First-principles data

Sr3VSb3 (Cmce) | r2SCAN | volume per atom: 34.7 Å³ per atom
Mn2Co4GeP (P4/mmm) | r2SCAN | bulk modulus B: 220 GPa